[DFT-r2SCAN] CrCo2Zn2 (I4/mmm): volume = 12.0 Å3/atom
[DFT-r2SCAN] LaRhSn (Pnma): mean imaginary part of the interband dielectric function from 800 to 2500 nm = 35
[DFT-r2SCAN] Sr3AtO6 (R-3): mean Sr Bader volume = 18.0 Å3, mean At Bader volume = 13.4 Å3, mean O Bader volume = 17.9 Å3
[DFT-r2SCAN] BiOsSe (P21/c): enthalpy of formation = -0.04 eV/atom
[DFT-r2SCAN] RuSn (Pm-3m), Mössbauer hyperfine parameters of 119Sn: Sn isomer shift δ (vs. CaSnO3 or SnO2) = 1.47 mm/s, quadrupolar splitting for Sn = 0.00 mm/s
[DFT-HSE06] SrLa2Se4 (I-42d): theoretical band gap E_g = 2.64 eV
[DFT-r2SCAN] NbCo6Ga5 (Cmmm): electric field gradient V_zz at Nb = 1.23 ×10²¹ V/m², EFG asymmetry (Nb) = 0.55, size of the Nb NMR quadrupolar coupling C_Q = 9.55 MHz, highest ν_NQR(Nb) = 1.55 MHz
[DFT-r2SCAN] Ca3Pt4Al7 (C2/m): closest Pt–Al contact distance = 2.51 Å, closest Ca–Pt contact distance = 2.95 Å
[DFT-r2SCAN] calcium ruthenium trioxide (CaRuO3) (R-3): enthalpy of formation = -1.99 eV/atom
[DFT-r2SCAN] Sr2ZnIn8 (P4/mmm): volume-specific absorption cross-section σ_abs/V of a small sphere in H₂O (400–700 nm) = 12 μm²/μm³, volume-specific absorption cross-section σ_abs/V of a small sphere in H₂O (700–1350 nm) = 2.2 μm²/μm³
[DFT-HSE06] FrRbAu4P2 (I-4m2): theoretical smallest direct band-gap energy E_g,dir = 1.58 eV, theoretical band gap including spin-orbit coupling = 1.42 eV, theoretical direct gap E_g,dir with spin-orbit coupling included = 1.42 eV
[DFT-r2SCAN] Na3Pb2NpS6 (C2/m): electron occupation of the 3p subshell per sulfur atom = 4.7, occupied S 3p band center relative to the valence band maximum = -1.97 eV
[r2SCAN+rVV10] Tl3Sr2PaS6 (C2/m): theoretical band gap E_g = 1.81 eV
[DFT-r2SCAN] DyPd2Ge2 (I4/mmm): bulk elastic modulus = 125 GPa
[DFT-r2SCAN] Mg2Sc3CrS8 (R-3m): enthalpy of formation = -1.84 eV/atom
[DFT-r2SCAN] BaNi2Sb2 (P21/m): density of states at the Fermi energy = 0.65 per eV per atom
[r2SCAN+U+rVV10] Cs3W2Cl9 (P63/mmc): closest W–Cl contact distance = 2.41 Å, closest Cs–Cl contact distance = 3.57 Å
[DFT-r2SCAN] Rb6Pd2O5 (Cm): volume = 22.8 Å3/atom
[r2SCAN shifted to the HSE06 gap] Er2OS2 (P21/c): n_∞ = 2.37, ε_∞ = 5.59, index of refraction n for 589 nm light = 2.46, long-wavelength Δn = 0.068, 589 nm birefringence = 0.080, reciprocal dispersive power = 19
[r2SCAN shifted to the HSE06 gap] Ag2MnSnS4 (Pmn21): n_a(589 nm) = 2.66, n (E ∥ b, λ = 589 nm) = 2.76, refractive index n in the crystallographic c direction at λ = 589 nm = 2.80
[DFT-r2SCAN] Ba3Gd(BO3)3 (R-3): electron occupation of the 2p subshell per boron atom = 1.1, occupied B 2p band center relative to the valence band maximum = -3.98 eV, electron occupation of the 2p subshell per oxygen atom = 5.1, occupied O 2p band center relative to the valence band maximum = -2.36 eV
[r2SCAN+rVV10] K3AsSe4 (Pnma): mean K Bader volume = 22.6 Å3, mean As Bader volume = 17.7 Å3, mean Se Bader volume = 40.8 Å3
[DFT-r2SCAN] ordered K0.5Na0.5BeF3 (C2/c): C44 = 24.7 GPa, C55 = 23.2 GPa, C66 = 28.7 GPa, C15 = 0.8 GPa, C25 = -5.6 GPa, C35 = 13.3 GPa
[r2SCAN+U] RbTl2MoF6 (P21/c): electric field gradient V_zz at Mo = 1.82 ×10²¹ V/m², EFG asymmetry (Mo) = 0.74, size of the Mo NMR quadrupolar coupling C_Q = 0.970 MHz, highest ν_NQR(Mo) = 0.268 MHz
[DFT-HSE06] KMgSb (P4/nmm): theoretical band gap E_g = 1.88 eV
[r2SCAN+rVV10] CsTl2Sn2Cl7 (Imm2): E(VB) − E(VB−1) = 0.39 eV
[r2SCAN+U] Cs3Ag2PuCl9 (P-3m1): Ag 4d projected DOS at the Fermi level (states/eV per Ag atom) = 0.66, Pu 6d projected DOS at the Fermi level (states/eV per Pu atom) = 0.027, Pu 5f projected DOS at the Fermi level (states/eV per Pu atom) = 2.41, Cl 3p projected DOS at the Fermi level (states/eV per Cl atom) = 0.20
[DFT-r2SCAN] La8Cu2In (C2/m): modulus of rigidity = 14.6 GPa, elastic modulus = 38.5 GPa, Poisson's ratio ν = 0.32, density = 6.60 g/cc, bulk modulus (K) = 35.2 GPa, universal anisotropy index A^U = 0.89
[DFT-r2SCAN] Ba2Ir3AuSn4 (P-4m2): spectral width of the hyperbolic regime = 0.00 eV, mean imaginary part of the interband dielectric function from 800 to 2500 nm = 37
[r2SCAN shifted to the HSE06 gap] YSeF (P4/nmm): n_∞ = 2.48, ε_∞ = 6.15, index of refraction n for 589 nm light = 2.68, long-wavelength Δn = 0.223, 589 nm birefringence = 0.348, absorption threshold for vertical transitions at α = 1 μm⁻¹ = 2.22 eV
[r2SCAN+U] K2Cu3Zn(PO4)3F (P21/m): largest local spin moment inside an integration sphere = 0.74 μ_B, average spin splitting in the highest 1 eV of occupied states = 0.010 eV, splitting between spin-up and spin-down bands averaged over the bottom 1 eV of empty states = 0.008 eV, ΔE (lowest non-altermagnetic order minus lowest altermagnetic order) = 0.0 meV per magnetic atom
[DFT-r2SCAN] Sc2RuCu (P4/mmm), Mössbauer hyperfine parameters of 99Ru: Ru Mössbauer shift δ (w.r.t. Ru metal) = 0.04 mm/s, nuclear quadrupole coupling constant of ruthenium = -0.67 mm/s, electric field gradient V_zz at Ru = -8.68 ×10²¹ V/m², EFG asymmetry (Ru) = 0.00